Calculated properties

When I substituting for S in Ag2CuSbS4 (I-42m) (1 in 16) is calculated with optPBE-vdW, the DOS within ~0.4 eV of E_F is 0.342 states/eV per atom.
When a neutral vacancy on the Mn sublattice in hexagonal YMnC2 (#194) (32-atom cell) is calculated with MVS, the DOS within ~0.4 eV of E_F is 0.326 states/eV per atom, the DOS spin polarization near E_F is -4.26 %, the cell spin magnetic moment is 21.25 Bohr magnetons and the largest single-site spin moment (m_max) is 3.336 Bohr magnetons.
We ran HISS on neutral Sc on the Bi site in hexagonal Sc3P2Bi (#194) (36-atom cell) and found that its DOS within ~0.4 eV of E_F is 0.355 states/eV per atom.
We ran r²SCAN on Nb8MnReMo2 (C2/m) and found that its DOS within ~0.4 eV of E_F is 0.645 states/eV per atom and its ΔH_mix relative to Nb4ReMo (Cmmm) and Nb4MnMo (Cmmm) is 2.346 meV/atom.
We ran GGA-PBEsol on neutral Ni on the Pd site (next to 4 Au, 4 In and 3 Pd) in trigonal PdNiAuIn2 (#156) (30-atom cell) and found that its DOS within ~0.4 eV of E_F is 0.487 states/eV per atom.
When a substitutional Zr dopant in Ir (1 in 27) is calculated with r²SCAN, the DOS within ~0.4 eV of E_F is 0.859 states/eV per atom.
We ran MGGAC on a neutral Si vacancy (next to 4 Si, 2 Ta, 1 Ti and 1 V) in TiTa2VSi8 (C2) (36-atom cell) and found that its DOS within ~0.4 eV of E_F is 0.389 states/eV per atom.
We ran r2SCAN+SOC on hexagonal Ag4Zn3 (#191) (remark: doubtful: the cell's symmetry or starting geometry may have kept it from a lower structure) and found that its DOS within ~0.4 eV of E_F is 0.317 states/eV per atom.
We ran TM on tetragonal Ba2IrO4 (#139) and found that its DOS within ~0.4 eV of E_F is 0.482 states/eV per atom.
When monoclinic Sc6ZnSe5 (#12) is calculated with LDA, the DOS within ~0.4 eV of E_F is 0.456 states/eV per atom.
When a Te substitutional on Se in rhombohedral Ni3In2Se2 (#166) (1 in 8) is calculated with HSE, the DOS within ~0.4 eV of E_F is 0.321 states/eV per atom.
We ran LDA on tetragonal La4Ni3O8 (#139) and found that its DOS within ~0.4 eV of E_F is 0.441 states/eV per atom.
When a neutral native Se interstitial in trigonal MgScSe2 (#164) (36-atom cell) is calculated with LDA, the DOS within ~0.4 eV of E_F is 0.287 states/eV per atom.
We ran BEEF-vdW on a Si substitutional on C (next to 3 Nb and 3 V) in trigonal TaNb4VC3 (#156) (1 in 12) and found that its DOS within ~0.4 eV of E_F is 0.559 states/eV per atom.
We ran HSE on neutral H in an interstitial position in trigonal TlMnVBr6 (#149) (27-atom cell) and found that its DOS within ~0.4 eV of E_F is 0.052 states/eV per atom, its DOS spin polarization near E_F is 100 %, its cell spin magnetic moment is 22 Bohr magnetons and its largest single-site spin moment (m_max) is 4.639 Bohr magnetons.
When Li5Y3 (Amm2) is calculated with GGA-PBEsol, the DOS within ~0.4 eV of E_F is 1.062 states/eV per atom, the VRH shear modulus G is 13.98 GPa, the Young's modulus (Voigt–Reuss–Hill average) is 35.32 GPa, the max. Γ phonon freq. (computed cell) is 343.4 cm^-1, the Poisson's ratio (Voigt–Reuss–Hill average) is 0.263 and the isotropic aggregate V_P is 4.103 km/s.